Calculated properties

| Formula | Symmetry | Case | Functional | Remark | Number of unpaired electrons in the -1 charge state | Number of unpaired electrons in the -2 charge state |
|---|---|---|---|---|---|---|
| SrAl<sub>4</sub>O<sub>7</sub> | C2/c | V<sub>Sr</sub> defect | r2SCAN with HSE06 band edges | further charges may be stable | 1 | 0.00 |